crystal  space group  system  functional  remark  result  measured
TiNi2Pd2Cu3  P4mm, tetragonal  -  DFT-PBEsol  -  N(E) within ~0.2 eV of EF 0.313 states/eV per atom  -
Nb4Ta3Mo2  P-3m1, trigonal  on the lattice of Nb4W3Mo2  MACE-MPA-0 (machine-learned potential)  -  bulk elastic modulus 264 GPa  -
C24H20ClNO2Se2  P-1, triclinic  -  HSE06+D3(BJ)  doubtful  electron effective mass 6.21 m₀  -
LiAgIn2Se4  I-4, tetragonal  -1% biaxial strain in the (100) plane  AM05  -  hole eff. mass (directional harmonic avg.) 0.414 m₀  -
ZrVS2  Pmma, orthorhombic  -  DFT-PBEsol  -  magnetization M 0.04 Bohr magnetons per atom  -
Rb2MgIBr3  Immm, orthorhombic  at 1.5 GPa  DFT-PBEsol  -  V/N 34.1 Å³ per atom  -
CrNi6Sb  P4/mmm, tetragonal  -  DFT-r2SCAN  -  magnetization M 0.35 Bohr magnetons per atom  -
CuNi2InSb  P3m1, trigonal  -  DFT-PBEsol  -  V/N 15.6 Å³ per atom  -
LuScGe2O7  C2, monoclinic  -  DFT-PBEsol  doubtful  hole eff. mass (directional harmonic avg.) 2.415 m₀  -
UNCl  P4/nmm  -  MACE-MPA-0 (machine-learned potential)  -  heat of formation -1.68 eV per atom  -
HfPd6Al  Amm2, orthorhombic  -  DFT-HSE06  -  V/N 15.2 Å³ per atom  -
MgGe6  Cmcm, orthorhombic  -  DFT-HSE06  doubtful: it relaxed to a cell whose proportions differ from the given one's by over 8%  V/N 22.0 Å³ per atom  -
Sc5MnPd4  P4/mmm, tetragonal  spins ferromagnetic  WC  doubtful: it includes the strain energy of another functional's geometry  heat of formation -0.71 eV per atom  -
MoRh2  I4/mmm  -  TM  -  heat of formation -0.14 eV per atom  -
V2CrSi6  C222, orthorhombic  +2% biaxial strain in the (100) plane  DFT-PBEsol  -  N(E) within ~0.2 eV of EF 0.626 states/eV per atom; strain energy 13.85 meV atom⁻¹; ⟨σ∥⟩ (tension positive) 8.815 GPa  -
LaCo2As2  I4/mmm, tetragonal  -  HSE03  -  N(E) within ~0.2 eV of EF 0.326 states/eV per atom; degree of spin polarisation around EF -24.13 %; maximum site-projected spin moment 1.320 μ_B  -
Ti2SnSe6  P-31m, trigonal  at 1 GPa  PBEsol+DMFT  -  largest long-lived d-shell local moment in the paramagnetic state 0.054 μ_B; largest instantaneous d-shell magnetic moment 1.450 μ_B; mass enhancement m*/m 1.064  -
α-Zn2V2O7  -  -  DFT-r2SCAN  doubtful  electron effective mass 2.76 m₀  -
Hf2PtNiSi4  Pm, monoclinic  -1.5% biaxial strain in the (001) plane  AM05  -  V/N 14.3 Å³ per atom  -
Sb2S3  R-3c, rhombohedral  -  DFT-HSE06  -  computed energy band gap 1.92 eV  Sb2S3 (orthorhombic): band gap 1.7 eV (0 K, approximate)
CoNi2Pd2Cu3  P4mm, tetragonal  -  PET-OMat-S (machine-learned potential)  -  isotropic shear modulus μ (Hill approximation) 56.01 GPa; isotropic Young's modulus in the Voigt–Reuss–Hill (VRH) scheme 150.8 GPa; elastic tensor component C11 223.9 GPa; elastic tensor component C12 114.4 GPa; elastic tensor component C13 152.3 GPa; elastic tensor component C33 184.6 GPa  -
Sr4In2Zn6Sn3Ge5  Fmm2, orthorhombic  +1.5% biaxial strain in the (001) plane, other dimensions held  HISS  -  computed energy band gap 0.00 eV  -
Sr2Ag2ZrSe4S  Cm  -  DFT-PBEsol  -  V/N 24.0 Å³ per atom  -
ScPtCuTl  F-43m, cubic  -  DFT-r2SCAN  -  V/N 17.4 Å³ per atom  -